Q: What does HSE06 ΔSCF on r2SCAN+rVV10 geometries give for a surface O atom (bonded to Si, and to Hf of the adsorbate; 0.3 Å below the adsorbate-free surface's top heavy atom) beside the adsorbed product of the step O-H* + Hf(MeCp)2Me(OMe) → O-Hf(MeCp)Me(OMe)* + MeCpH on α-cristobalite SiO<sub>2</sub>(101) surface with 4.9 single silanol groups per nm² (adsorption density 0.61 nm⁻²) (remark: its lab check passed, but had no case like this; the product may have lower forms)?
A: The O 1s core-level binding energy (CLBE, from the surface's pre-adsorption vacuum level, aligned to one measured peak) is 536.62 eV and the O 1s relative binding energy (substrate line set to zero) is -1.34 eV.

Task: estimate the r2SCAN ΔSCF on r2SCAN+rVV10 geometries result for a surface O atom (bonded to 2 Hf; 0.4 Å below the surface's top heavy atom; one of 2 alike) of pristine surface of amorphous HfO<sub>2</sub> (remark: its lab check passed, but had no case like this; one small patch, and a learned potential made the glass).
Answer: O 1s core ionization energy (vacuum-level reference, calibrated using one measured peak) 535.39 eV, O 1s relative binding energy (substrate line set to zero) -0.21 eV, O 1s core-level shift excluding final-state screening, relative to the same line of the substrate -0.38 eV and O 1s final-state shift vs. the substrate line 0.17 eV

Q: What does HSE06 ΔSCF on r2SCAN+rVV10 geometries give for a surface O atom (bonded to 2 Al, and to Al of the adsorbate; accepting an H bond from O; level with the adsorbate-free surface's top heavy atom) beside the adsorbed product of the step O-AlMe2* + H2O → O-AlMe(OH)* + CH4 (earlier: AlMe3 monomer binds at O-H and loses Me as CH4) on hydroxylated α-Al<sub>2</sub>O<sub>3</sub>(0001) surface with 15.3 bridging OH groups per nm² (adsorption density 0.73 nm⁻²) (remark: its lab check passed, but had no case like this; the product may have lower forms)?
A: The O 1s core-level binding energy (CLBE, from the surface's pre-adsorption vacuum level, aligned to one measured peak) is 533.80 eV and the O 1s relative binding energy (substrate line set to zero) is -0.35 eV.